Simulation summary

r²SCAN run on glassy S-Se-As-Te (28 at.% Se, 27 at.% As and 14 at.% Te, balance S) (remark: a learned potential made the glass) finished: static dielectric constant = 11.0
r²SCAN+rVV10 run on glassy hafnium aluminum lanthanum oxide (Al/(Hf+Al+La) = 0.27, La/(Hf+Al+La) = 0.11) (remark: a learned potential made the glass) finished: mass per unit volume = 7.694 g/cm³, modulus of elasticity = 142 GPa, average coordination number of the cations = 5.99, average bond length = 2.101 angstrom, energy of formation = -3.62 eV atom⁻¹
r²SCAN+rVV10 run on glassy ZrLuYAlON (24.9 at.% Zr, 7 at.% Lu, 4.3 at.% Y, 2.7 at.% Al, 41.5 at.% O and 19.5 at.% N) (remark: a learned potential made the glass) finished: mass per unit volume = 6.098 g/cm³, modulus of elasticity = 130 GPa, average coordination number of the cations = 5.90, average bond length = 2.178 angstrom, energy of formation = -2.98 eV atom⁻¹
r²SCAN+rVV10 run on glassy Si0.443C0.139N0.418:H (21 at.% H, 2.278 g/cm3) (remark: a learned potential made the glass) finished: modulus of elasticity = 137 GPa, average bond length = 1.796 angstrom, energy of formation = -0.571 eV atom⁻¹, hydrostatic pressure = -3.4 GPa
r²SCAN+rVV10 run on glassy hafnium silicon aluminum oxide (Si/(Hf+Si+Al) = 0.34, Al/(Hf+Si+Al) = 0.24) (remark: a learned potential made the glass) finished: mass per unit volume = 5.510 g/cm³, modulus of elasticity = 114 GPa, average coordination number of the cations = 5.05, average bond length = 1.912 angstrom, energy of formation = -3.31 eV atom⁻¹
r²SCAN with HSE06's shift run on glassy tantalum lanthanum hafnium oxide (La/(Ta+La+Hf) = 0.37, Hf/(Ta+La+Hf) = 0.18) (remark: a learned potential made the glass) finished: theoretical Tauc optical gap = 4.99 eV, index of refraction (n) for 633 nm light = 2.084
r²SCAN run on glassy Sb-Te-S (33 at.% Te and 15 at.% S, balance Sb) (remark: a learned potential made the glass) finished: static dielectric constant = 40.4
r²SCAN+rVV10 run on glassy aluminum silicon lanthanum sodium oxide (Si/(Al+Si+La+Na) = 0.26, La/(Al+Si+La+Na) = 0.22, Na/(Al+Si+La+Na) = 0.22) (remark: a learned potential made the glass) finished: mass per unit volume = 3.685 g/cm³, modulus of elasticity = 74.9 GPa, average coordination number of the cations = 5.01, average bond length = 2.115 angstrom, energy of formation = -3.15 eV atom⁻¹
r²SCAN with HSE06's shift run on glassy S-Sb-Se (40 at.% Sb and 13 at.% Se, balance S) (remark: a learned potential made the glass) finished: index of refraction (n) for 1550 nm light = 2.843
r²SCAN with HSE06's shift run on glassy SiCaON (29.2 at.% Si, 7.3 at.% Ca, 59 at.% O and 4.4 at.% N) (remark: a learned potential made the glass) finished: theoretical Tauc optical gap = 6.17 eV, index of refraction (n) for 633 nm light = 1.578
r²SCAN run on glassy tantalum hafnium oxide (Hf/(Ta+Hf) = 0.25) (remark: a learned potential made the glass) finished: static dielectric constant = 18.1
r²SCAN with HSE06's shift run on amorphous Al74Ta14Ti12 oxide (remark: a learned potential made the glass) finished: theoretical Tauc optical gap = 4.55 eV, index of refraction (n) for 633 nm light = 1.834
r²SCAN with HSE06's shift run on amorphous In78Al13Mg9 oxide (remark: a learned potential made the glass) finished: index of refraction (n) for 633 nm light = 2.038
r²SCAN run on glassy BSiAlON (19.9 at.% B, 15.8 at.% Si, 4.9 at.% Al, 40.4 at.% O and 19 at.% N) (remark: a learned potential made the glass) finished: static dielectric constant = 4.85
r²SCAN with HSE06's shift run on amorphous Hf67Ti23Al10 oxide (remark: a learned potential made the glass) finished: theoretical Tauc optical gap = 4.30 eV, index of refraction (n) for 633 nm light = 2.140
r²SCAN with HSE06's shift run on glassy indium hafnium oxide (Hf/(In+Hf) = 0.28) (remark: a learned potential made the glass) finished: index of refraction (n) for 633 nm light = 2.100